Relaxed structures from a DFT study of Si on C's site at the C core of the 90° Shockley partial in SiC (F-43m)

They can include metastable forms and reference structures, such as a clean host or a free molecule. Learned potentials proposed many of the starting structures, and made any amorphous part.

The defect in the dipole's cell (C287Si289, charge +2), relaxed in r2SCAN:
576
Lattice="15.0888 -15.1411 0.0158 16.9147 15.1411 -0.0209 0 0 12.3218" pbc="T T T"
C 8.448 -7.883 0.009
Si 15.61 -7.253 0.005
C 15.637 -5.363 0.006
C 20.903 -5.394 0.008
Si 22.666 -4.834 0.02
Si 6.603 -4.698 0.007
Si 17.418 -4.74 0.004
C 22.672 -2.925 0.026
C 27.84 -2.879 0.015
C 6.527 -2.808 0.004
C 17.519 -2.849 0.003
Si 2.885 -2.199 0.009
Si 14.019 -2.195 0.003
C 2.631 -0.311 0.032
C 14.281 -0.311 0.004
Si 0.835 0.321 0.003
Si 6.058 0.359 0.016
C 16.277 2.212 -0.001
Si 18.077 2.841 -0.005
Si 12.823 2.905 0.001
C 18.156 4.729 0
C 23.566 4.67 0.007
C 12.868 4.774 0.006
Si 19.952 5.347 0
Si 25.368 5.34 -0.011
Si 14.63 5.383 0.002
C 19.971 7.244 -0.001
C 9.341 7.253 -0.002
C 14.637 7.263 0.005
Si 11.105 7.859 0.019
Si 16.404 7.89 -0.002
Si 21.759 7.88 0
C 11.079 9.741 0.043
C 16.366 9.777 -0.005
C 21.735 9.781 -0.007
Si 12.833 10.377 0.008
Si 18.135 10.407 -0.009
C 18.038 12.296 -0.016
Si 14.493 12.916 -0.019
Si 24.41 -2.502 0.106
Si 10.91 0.506 0.139
Si 25.214 0.201 0.919
Si 8.813 0.507 1.167
C 9.407 -2.734 1.448
C 26.867 -0.375 1.449
C 13.072 -12.929 1.544
Si 14.838 -12.291 1.549
C 14.75 -10.404 1.547
C 20.038 -10.367 1.53
Si 11.166 -9.782 1.547
Si 16.516 -9.773 1.547
C 11.139 -7.878 1.542
C 16.49 -7.888 1.545
C 21.779 -7.878 1.539
Si 18.256 -7.261 1.546
Si 12.937 -7.246 1.546
C 18.273 -5.381 1.547
C 7.551 -5.305 1.543
C 12.962 -5.349 1.546
Si 9.366 -4.662 1.506
Si 14.763 -4.729 1.547
C 14.863 -2.836 1.549
Si 11.33 -2.15 1.526
Si 16.671 -2.209 1.541
C 16.911 -0.322 1.527
Si 18.722 0.303 1.499
Si 30.219 0.32 1.523
C 24.52 2.04 1.524
C 3.27 2.227 1.533
C 13.646 2.225 1.541
C 18.964 2.187 1.529
C 8.452 2.323 1.467
Si 20.8 2.787 1.526
Si 26.389 2.791 1.539
Si 4.992 2.902 1.516
Si 15.422 2.853 1.541
Si 10.202 2.951 1.525
C 15.496 4.741 1.541
C 20.855 4.689 1.537
C 26.276 4.687 1.528
C 10.222 4.803 1.538
Si 22.662 5.309 1.547
Si 6.702 5.4 1.508
Si 11.99 5.389 1.544
Si 17.275 5.368 1.538
C 22.674 7.232 1.54
C 17.292 7.258 1.538
Si 13.751 7.882 1.545
Si 19.074 7.886 1.536
C 13.714 9.766 1.546
C 19.045 9.782 1.533
Si 15.471 10.4 1.536
Si 20.826 10.425 1.531
C 15.378 12.289 1.526
Si 17.125 12.931 1.524
C 16.915 14.822 1.521
Si 23.548 -7.293 1.552
Si 7.548 -7.236 1.552
C 23.539 -5.426 1.56
Si 20.036 -4.78 1.553
Si 25.288 -4.815 1.609
C 20.095 -2.9 1.552
C 3.831 -2.819 1.554
Si 21.842 -2.334 1.584
Si 26.989 -2.257 1.563
Si 5.616 -2.148 1.567
C 22.014 -0.454 1.56
C 5.346 -0.26 1.613
C 11.75 -0.298 1.589
Si 3.495 0.341 1.564
Si 13.489 0.332 1.559
C 11.988 7.26 1.554
C 25.239 -2.874 1.682
Si 23.593 0.009 2.268
C 9.091 -0.278 2.891
Si 8.599 -2.105 3.02
Si 27.562 0.308 3.044
Si 7.583 2.948 3.015
C 7.585 4.805 3.043
C 15.728 -12.927 3.09
Si 17.479 -12.288 3.093
C 12.072 -10.408 3.087
C 17.403 -10.404 3.087
Si 13.854 -9.773 3.087
Si 19.156 -9.766 3.082
C 8.445 -7.895 3.088
C 13.827 -7.883 3.085
C 19.131 -7.893 3.084
Si 15.608 -7.257 3.086
Si 20.891 -7.285 3.084
Si 10.24 -7.23 3.08
C 15.633 -5.369 3.086
C 20.891 -5.425 3.09
C 10.254 -5.305 3.068
Si 22.652 -4.861 3.105
Si 12.075 -4.703 3.086
Si 17.411 -4.746 3.088
Si 6.654 -4.643 3.089
C 22.642 -3.028 3.111
C 17.499 -2.859 3.087
C 27.849 -2.877 3.097
C 12.155 -2.805 3.096
C 6.648 -2.676 3.089
Si 2.878 -2.202 3.088
Si 14.007 -2.19 3.092
Si 19.271 -2.249 3.093
C 19.452 -0.359 3.08
C 2.639 -0.31 3.088
C 14.281 -0.306 3.113
C 29.367 -0.321 3.058
Si 21.192 0.239 3.091
Si 0.847 0.323 3.076
Si 10.86 0.349 3.091
Si 16.081 0.323 3.089
C 21.669 2.108 3.091
C 11.016 2.242 3.059
C 16.283 2.211 3.078
C 27.295 2.19 3.074
C 5.829 2.351 3.068
Si 18.082 2.838 3.072
Si 29.082 2.845 3.068
Si 12.788 2.86 3.076
C 23.573 4.617 3.086
C 12.846 4.744 3.082
C 18.161 4.73 3.075
Si 19.958 5.349 3.074
Si 25.37 5.323 3.077
Si 9.346 5.403 3.073
Si 14.618 5.368 3.08
C 9.34 7.263 3.082
C 14.629 7.253 3.082
C 19.981 7.253 3.073
Si 11.104 7.864 3.094
Si 16.399 7.884 3.078
Si 21.775 7.893 3.074
C 11.084 9.741 3.116
C 16.362 9.772 3.075
C 21.766 9.817 3.069
Si 12.835 10.379 3.09
Si 18.131 10.404 3.071
C 18.033 12.293 3.065
Si 14.489 12.926 3.067
Si 6.022 0.5 3.215
Si 23.573 2.678 3.157
Si 24.314 -2.364 3.298
C 23.665 -0.52 3.998
Si 8.111 0.511 4.251
C 22.162 -0.531 4.503
C 26.732 -0.371 4.547
C 8.443 2.322 4.55
C 13.066 -12.932 4.631
Si 14.834 -12.294 4.632
C 14.747 -10.407 4.629
C 20.036 -10.365 4.631
Si 11.164 -9.772 4.627
Si 16.514 -9.775 4.628
C 11.143 -7.872 4.62
C 16.488 -7.89 4.626
C 21.779 -7.881 4.623
Si 18.255 -7.263 4.625
Si 23.546 -7.288 4.64
Si 7.547 -7.239 4.628
Si 12.937 -7.245 4.624
C 12.965 -5.352 4.622
C 18.272 -5.386 4.627
C 23.542 -5.428 4.648
C 7.549 -5.31 4.627
Si 20.037 -4.787 4.631
Si 9.362 -4.665 4.62
Si 14.763 -4.731 4.626
C 20.091 -2.915 4.633
C 3.813 -2.838 4.621
C 14.865 -2.842 4.627
C 9.399 -2.737 4.617
Si 21.844 -2.365 4.649
Si 26.966 -2.261 4.633
Si 16.665 -2.21 4.629
Si 5.581 -2.15 4.626
C 16.898 -0.323 4.632
Si 3.433 0.332 4.648
Si 13.423 0.343 4.65
Si 18.679 0.31 4.628
Si 30.215 0.318 4.599
C 3.264 2.226 4.622
C 13.634 2.226 4.621
C 18.945 2.195 4.615
Si 15.418 2.85 4.617
Si 20.773 2.809 4.622
Si 26.369 2.822 4.634
Si 4.987 2.906 4.62
Si 10.197 2.905 4.598
C 15.493 4.738 4.619
C 20.846 4.703 4.614
C 26.291 4.714 4.615
C 10.218 4.774 4.608
Si 22.656 5.311 4.623
Si 6.703 5.397 4.595
Si 11.983 5.38 4.622
Si 17.274 5.365 4.616
C 22.673 7.233 4.611
C 11.984 7.255 4.631
C 17.291 7.254 4.616
Si 13.749 7.876 4.623
Si 19.072 7.881 4.613
C 13.715 9.755 4.623
C 19.04 9.774 4.609
Si 15.47 10.397 4.616
Si 20.82 10.415 4.608
C 15.378 12.287 4.607
Si 17.126 12.93 4.606
C 16.927 14.824 4.599
Si 25.295 -4.822 4.685
C 25.276 -2.962 4.736
Si 11.286 -2.153 4.651
C 5.173 -0.287 4.681
C 11.567 -0.267 4.695
C 24.586 2.131 4.72
Si 25.002 0.271 5.017
C 7.832 -0.285 5.96
C 10.268 -5.329 6.149
Si 8.32 -2.139 6.092
C 19.576 -0.344 6.123
C 29.373 -0.336 6.13
Si 21.422 0.253 6.094
Si 27.582 0.265 6.095
C 21.679 2.146 6.137
C 5.881 2.254 6.144
Si 7.593 2.933 6.102
C 7.583 4.79 6.128
Si 9.347 5.386 6.148
C 21.735 9.779 6.148
C 18.039 12.294 6.147
Si 14.48 12.91 6.146
C 15.726 -12.927 6.173
Si 17.474 -12.286 6.174
C 12.063 -10.413 6.168
C 17.403 -10.399 6.168
Si 13.847 -9.776 6.169
Si 19.154 -9.746 6.163
C 8.445 -7.885 6.171
C 13.824 -7.883 6.166
C 19.138 -7.872 6.165
Si 15.607 -7.256 6.167
Si 20.905 -7.262 6.164
Si 10.243 -7.238 6.161
C 15.635 -5.366 6.168
C 20.922 -5.386 6.17
Si 22.692 -4.797 6.189
Si 6.603 -4.699 6.166
Si 12.084 -4.714 6.162
Si 17.416 -4.74 6.167
C 17.511 -2.85 6.168
C 22.745 -2.909 6.192
C 27.845 -2.908 6.168
C 6.528 -2.808 6.164
C 12.184 -2.823 6.162
Si 2.886 -2.2 6.172
Si 14.015 -2.196 6.167
Si 19.296 -2.23 6.166
C 2.635 -0.313 6.198
C 14.275 -0.312 6.169
Si 0.841 0.321 6.173
Si 16.064 0.325 6.162
Si 6.059 0.358 6.177
C 16.273 2.213 6.16
C 27.281 2.158 6.162
C 11.072 2.351 6.154
Si 18.073 2.843 6.157
Si 23.538 2.755 6.202
Si 29.065 2.836 6.155
Si 12.823 2.905 6.16
C 18.155 4.731 6.157
C 23.553 4.673 6.169
C 12.866 4.775 6.164
Si 19.951 5.35 6.156
Si 25.357 5.334 6.156
Si 14.629 5.383 6.162
C 9.341 7.245 6.158
C 19.97 7.245 6.154
C 14.635 7.263 6.164
Si 11.103 7.856 6.178
Si 16.403 7.888 6.158
Si 21.76 7.878 6.153
C 11.08 9.724 6.204
C 16.366 9.775 6.156
Si 12.83 10.361 6.165
Si 18.134 10.405 6.151
Si 24.514 -2.319 6.332
Si 10.91 0.505 6.3
C 25.073 -0.496 6.791
Si 8.814 0.506 7.328
C 26.598 -0.49 7.495
C 9.407 -2.733 7.609
C 8.452 2.321 7.628
C 13.069 -12.934 7.705
Si 14.833 -12.293 7.71
C 14.747 -10.406 7.707
C 20.037 -10.369 7.691
Si 11.141 -9.799 7.707
Si 16.515 -9.772 7.707
C 11.132 -7.886 7.704
C 16.492 -7.886 7.706
C 21.777 -7.884 7.7
Si 12.931 -7.252 7.707
Si 18.26 -7.255 7.705
Si 23.545 -7.299 7.711
Si 7.547 -7.228 7.711
C 12.96 -5.352 7.708
C 18.284 -5.372 7.706
C 23.54 -5.448 7.722
C 7.551 -5.3 7.703
Si 20.054 -4.761 7.707
Si 9.366 -4.66 7.666
Si 14.762 -4.729 7.708
C 20.131 -2.875 7.704
C 3.832 -2.821 7.713
C 14.862 -2.836 7.712
Si 21.898 -2.28 7.713
Si 26.968 -2.327 7.718
Si 16.67 -2.205 7.706
Si 5.617 -2.148 7.727
Si 11.329 -2.149 7.688
C 22.141 -0.39 7.655
C 16.91 -0.318 7.697
Si 3.5 0.34 7.726
Si 13.488 0.333 7.724
Si 18.722 0.311 7.675
Si 30.194 0.314 7.674
C 3.273 2.226 7.694
C 13.645 2.226 7.703
C 18.953 2.197 7.692
Si 26.281 2.734 7.7
Si 20.784 2.807 7.691
Si 4.993 2.901 7.677
Si 10.202 2.949 7.686
Si 15.421 2.855 7.704
C 15.495 4.742 7.702
C 20.847 4.707 7.696
C 26.249 4.666 7.691
C 10.222 4.8 7.699
Si 22.652 5.336 7.706
Si 6.701 5.398 7.669
Si 11.989 5.386 7.705
Si 17.275 5.368 7.7
C 11.988 7.254 7.716
C 17.293 7.258 7.699
C 22.67 7.251 7.696
Si 13.749 7.878 7.707
Si 19.075 7.886 7.696
C 13.713 9.758 7.709
C 19.045 9.781 7.693
Si 15.468 10.396 7.697
Si 20.827 10.424 7.69
C 15.374 12.282 7.687
Si 17.12 12.928 7.685
C 16.902 14.82 7.68
Si 25.287 -4.839 7.78
C 5.35 -0.26 7.775
C 11.749 -0.297 7.752
C 24.379 2.108 7.785
C 25.261 -2.992 7.87
Si 23.886 0.244 7.998
C 9.09 -0.277 9.053
Si 27.438 0.273 9.122
C 15.731 -12.928 9.247
C 12.061 -10.418 9.244
C 17.403 -10.403 9.247
Si 13.847 -9.778 9.245
Si 19.156 -9.764 9.241
C 8.445 -7.881 9.248
C 13.826 -7.885 9.245
C 19.132 -7.89 9.244
Si 15.609 -7.256 9.245
Si 20.892 -7.281 9.241
Si 10.24 -7.225 9.239
C 15.639 -5.366 9.245
C 20.896 -5.42 9.247
C 10.255 -5.301 9.229
Si 22.656 -4.855 9.247
Si 12.076 -4.701 9.247
Si 17.419 -4.738 9.244
C 22.661 -3.026 9.247
C 17.517 -2.849 9.243
Si 2.877 -2.203 9.247
Si 19.298 -2.227 9.237
Si 8.599 -2.104 9.181
C 2.64 -0.311 9.245
C 19.531 -0.338 9.224
C 29.298 -0.333 9.176
Si 0.847 0.322 9.227
Si 21.32 0.269 9.186
C 11.016 2.242 9.222
C 16.282 2.214 9.242
C 21.659 2.155 9.25
C 27.263 2.168 9.211
C 5.829 2.35 9.229
Si 18.082 2.842 9.237
Si 29.058 2.828 9.213
Si 7.583 2.946 9.176
Si 12.788 2.86 9.238
C 12.847 4.744 9.245
C 18.161 4.734 9.239
C 7.584 4.802 9.204
Si 25.358 5.341 9.232
Si 9.345 5.398 9.235
Si 14.618 5.368 9.243
Si 19.957 5.355 9.239
C 9.34 7.256 9.244
C 14.629 7.253 9.246
C 19.981 7.258 9.237
Si 16.399 7.883 9.24
Si 21.774 7.903 9.236
C 16.362 9.771 9.237
C 21.766 9.823 9.231
Si 18.131 10.402 9.232
C 18.033 12.291 9.224
Si 14.475 12.918 9.219
Si 17.48 -12.287 9.252
Si 6.654 -4.639 9.25
C 27.845 -2.894 9.269
C 12.156 -2.803 9.258
C 6.649 -2.674 9.251
Si 14.009 -2.188 9.254
C 14.283 -0.304 9.277
Si 10.859 0.349 9.253
Si 16.085 0.326 9.254
Si 23.523 2.791 9.289
C 23.547 4.696 9.263
Si 11.107 7.848 9.262
C 11.089 9.711 9.287
Si 12.832 10.364 9.255
Si 24.333 -2.345 9.391
Si 6.023 0.499 9.377
C 23.818 -0.521 9.836
Si 8.111 0.511 10.414
C 22.294 -0.514 10.569
Si 21.865 -2.337 10.749
C 26.755 -0.364 10.723
Si 30.202 0.316 10.721
C 8.443 2.322 10.712
C 16.918 14.823 10.74
C 13.063 -12.934 10.773
Si 14.834 -12.296 10.784
C 14.746 -10.407 10.786
C 20.035 -10.365 10.791
Si 11.168 -9.767 10.782
Si 16.515 -9.774 10.786
C 11.146 -7.867 10.779
C 16.49 -7.888 10.786
C 21.778 -7.881 10.782
Si 18.256 -7.26 10.783
Si 23.545 -7.292 10.796
Si 7.547 -7.23 10.79
Si 12.94 -7.243 10.783
C 18.277 -5.379 10.786
C 23.536 -5.425 10.805
C 7.551 -5.304 10.79
C 12.968 -5.349 10.782
Si 20.042 -4.776 10.78
Si 25.295 -4.841 10.835
Si 9.364 -4.662 10.781
Si 14.768 -4.728 10.785
C 20.11 -2.899 10.781
C 3.813 -2.838 10.782
C 14.873 -2.839 10.786
C 9.4 -2.735 10.779
Si 26.968 -2.255 10.795
Si 11.287 -2.151 10.812
Si 16.679 -2.206 10.784
Si 5.581 -2.149 10.788
C 5.172 -0.287 10.842
C 16.927 -0.32 10.786
Si 3.432 0.332 10.806
Si 13.423 0.344 10.811
Si 18.724 0.311 10.769
C 3.263 2.226 10.782
C 13.634 2.227 10.783
C 18.952 2.199 10.781
C 24.571 2.192 10.807
Si 20.776 2.813 10.777
Si 26.372 2.842 10.764
Si 4.987 2.906 10.78
Si 10.197 2.905 10.76
Si 15.419 2.851 10.78
C 15.493 4.739 10.783
C 20.846 4.71 10.784
C 26.294 4.727 10.768
C 10.218 4.774 10.771
Si 22.65 5.343 10.791
Si 6.702 5.396 10.754
Si 11.985 5.376 10.788
Si 17.275 5.365 10.779
C 11.987 7.249 10.8
C 17.291 7.255 10.779
C 22.669 7.254 10.783
Si 13.749 7.875 10.789
Si 19.073 7.882 10.777
C 13.715 9.757 10.792
C 19.041 9.775 10.772
Si 15.47 10.398 10.776
Si 20.82 10.416 10.771
C 15.377 12.288 10.763
Si 17.125 12.93 10.761
C 25.26 -2.947 10.884
C 11.567 -0.266 10.857
Si 24.993 0.339 10.913
C 7.83 -0.285 12.122
Si 21.493 0.244 12.223
Si 27.675 0.3 12.23
C 15.722 -12.927 12.329
Si 17.472 -12.287 12.332
C 12.073 -10.403 12.325
C 17.402 -10.4 12.328
Si 13.857 -9.769 12.327
Si 19.153 -9.749 12.323
C 13.828 -7.878 12.326
C 19.134 -7.875 12.325
Si 20.899 -7.271 12.323
Si 10.247 -7.235 12.32
C 10.27 -5.327 12.309
Si 12.086 -4.712 12.322
C 12.187 -2.822 12.322
Si 19.306 -2.232 12.316
Si 8.32 -2.139 12.253
C 19.619 -0.349 12.271
C 29.424 -0.331 12.277
Si 16.074 0.324 12.313
C 21.714 2.134 12.298
C 27.307 2.184 12.298
C 5.881 2.255 12.305
C 11.072 2.352 12.315
Si 23.563 2.756 12.312
Si 7.593 2.934 12.263
Si 29.093 2.851 12.302
C 7.583 4.793 12.289
Si 9.347 5.389 12.309
